First-principles data

Calculations on Ca1 Hg1 O6 Ti2 (I-42m) with r²SCAN with the gap of HSE06, with independent particles yield a film k at 633 nm of 0.00 and a Re(ñ) of the film at 633 nm of 2.55.
With phonons alone in r²SCAN, at 300 K, we obtain for TbAlB4 (Pbam) an electron mean free path λ at room temperature (r2SCAN) of 23.1 nm.
Calculations on NaLaPt2O6 (R3) with r²SCAN yield a total magnetic moment per atom of 0.00 μB per atom.
Calculations on Ba1 Ge3 (P6_3/mmc) with PBEsol yield an ω_log of 8.6 meV, a λL (clean limit) of 48 nm, a coherence length ξ of the defect-free superconductor of 140 nm, a superconducting gap anisotropy on the Fermi surface of 60 % and a λ⟨ω²⟩ of 116 meV².
Calculations on Fe8 Te10 Tl5 (I4/m) with r²SCAN yield a bulk modulus B0 of 31 GPa.
With r²SCAN+rVV10, we obtain for As1 La2 Si1 (Cmcm) a total magnetic moment per atom of 0.00 μB per atom.
Calculations on Nb3 O5 V1 (P-1) with r²SCAN+U yield a calculated density of 6.26 g/cc and a signed distance to the hull of all other phases (positive above) of 6 meV/atom.
Calculations on Ag1 Au1 Sb2 Te2 (Cc) (temperature: 300, bands: hse06, carriers: holes, doping: 19) with perturbation theory (r²SCAN) yield an ε_inf specified in the AMSET settings of 29.6.